Pd5SnSe2, Mn substituting for Pd (10-fold site) in a sheet, 1 in 20 by PBEsol (remark: doubtful) → work function 4.73 eV
Ca2Au3Zn6 intermetallic (P-62m), (10-10) slab, 19.8 Å thick film by r2SCAN → work function 3.72 eV
NbVMo2B4 (niobium vanadium molybdenum boride) (Amm2), (010) slab, 7.9 Å thick film by PBEsol → work function 4.31 eV
LaAuInGa2 intermetallic, (100)-oriented slab, t_film ≈ 9 Å, surface ∥ parent {100}_tet by r2SCAN → work function 4.04 eV